PBEsol gives AgAlO2 (space group P63/mmc) ((11-20) biaxial strain, ε = +1.2%) an E_onset (α = 10 μm⁻¹) of 2.885 eV, a reflectivity at 589 nm of 21.77 %, a real part of the complex refractive index at 589 nm of 2.749, an extinction coefficient at 589 nm of 0.000, a real part of the complex refractive index at 193 nm of 0.932 and an extinction coefficient at 193 nm of 0.764.
PET-OMat-S (machine-learned potential) predicts that Al2Co2NiRu (space group P3m1) has a ΔHf of -0.32 eV/atom.
r²SCAN+D3(BJ) predicts that C6H4ClN3 (space group P-1) has a theoretical smallest valence-to-conduction band gap at the same k-point of 3.004 eV.
PET-OMat-S+D3(BJ) (machine-learned potential) gives HfPt2S2Se4 (space group Cm) an incompressibility of 38 GPa.
r²SCAN+D4 gives La2STe2 (space group R-3m) an average electron effective mass of 0.61 m0.
r2SCAN predicts that GaB2P3 (space group Imm2) has a volume of 14.1 Å³/atom.
rev-vdW-DF2 predicts that BiCl5La2Na2 (space group I4/mmm) has a ΔHf of -1.78 eV/atom.
PBEsol gives CuF8Sr2 (space group C2/m) (at the lattice parameters of Ca2CuF8) a theoretical electronic band gap of 0.00 eV.
r2SCAN gives PtRu3 (space group Imm2) (+1.5% shear, axes [100] and [010]) an electronic density of states near the Fermi level (within about 0.2 eV) of 1.043 states/eV per atom, an average electron speed at the Fermi level of 3.995 10⁵ m/s, an energy relative to the unstrained structure of 1.119 meV/atom and a stress in shear of 1.727 GPa.
SevenNet-l3i5 (machine-learned potential) predicts that CoMn3Si4Y2 (space group P-4m2) has a shear modulus (VRH average) of 63.12 GPa, an aggregate Young's modulus Y (VRH) of 163.1 GPa, an elastic stiffness c11 of 205.2 GPa, an elastic stiffness c12 of 99.16 GPa, an elastic stiffness c13 of 95.12 GPa and an elastic stiffness c33 of 189.0 GPa.
TPSS predicts that GeHfO8Si2 (space group P3) has an average electron effective mass of 0.68 m0.
evGW@r²SCAN predicts that Pb7SnTe8 (space group Fm-3m) has a theoretical smallest valence-to-conduction band gap at the same k-point of 0.620 eV.